Simulation summary

compound & case & functional & remark & result \\
\hline
initially clean Si(100)-p(2×2) (asymmetric dimers) with 8.5 Br/nm² added & recoil ejection of Br from the surface, PKA: outermost Br with 1 Br–Si bond to the surface, E$_{PKA}$ = 3.668 eV, direction: outward normal, cell: 1.18 nm², temperature: 0 K, one trajectory & r2SCAN molecular dynamics & - & polar angle of the Br$_3$Si flight direction upon escape from the surface 16 deg; tangential translational energy of the Br$_3$Si fragment as it breaks free of the surface 0.03 eV; E$_{kin}$ (rot. + vib.) of the outgoing Br$_3$Si as it escapes the surface 0.40 eV; substrate kinetic energy as Br$_3$Si escapes from the surface 0.32 eV; maximum slab-atom displacement d$_{max}$ as the Br$_3$Si clears the surface 1.45 Å \\
aluminum (110) (clean starting surface, added chlorine coverage 13.3 nm⁻²) & recoil ejection of AlCl from the surface, kick along the outward normal to the group fragment of 1 Al and 1 Cl as a whole with ligands that it shared with its neighbours, which has 6 Al-Al and 1 Cl-Al bonds to the surface and whose Al lies 5.69 Å below the highest atom, 0.90 nm² cell at 0 K, one trajectory after a recoil of 6.039 eV & r2SCAN molecular dynamics & may be off, as the trajectory didn't conserve energy well & polar angle of the Al$_4$Cl$_{10}$ flight direction upon escape from the surface 45 deg; tangential translational energy of the Al$_4$Cl$_{10}$ fragment as it breaks free of the surface 0.23 eV; E$_{kin}$ (rot. + vib.) of the outgoing Al$_4$Cl$_{10}$ as it escapes the surface 1.19 eV; substrate kinetic energy as Al$_4$Cl$_{10}$ escapes from the surface 0.39 eV; maximum slab-atom displacement d$_{max}$ as the Al$_4$Cl$_{10}$ clears the surface 1.02 Å \\
initially bare amorphous HfO$_2$, with O replaced by 2 F at 0.8 per nm² & recoil ejection of HfF from the surface, Hf at z$_{top}$ − 1.08 Å (z$_{top}$ = highest atom), HfF kicked as one unit along the outward normal with its shared ligands, bonded to the surface via 5 Hf-O and 1 F-Hf, A = 1.19 nm², T = 0 K, 20.49 eV recoil, single trajectory & r2SCAN molecular dynamics & a learned potential made the glass & polar angle of the HfFO$_2$ flight direction upon escape from the surface 36 deg; tangential translational energy of the HfFO$_2$ fragment as it breaks free of the surface 0.87 eV; E$_{kin}$ (rot. + vib.) of the outgoing HfFO$_2$ as it escapes the surface 0.71 eV; substrate kinetic energy as HfFO$_2$ escapes from the surface 2.06 eV; maximum slab-atom displacement d$_{max}$ as the HfFO$_2$ clears the surface 0.76 Å \\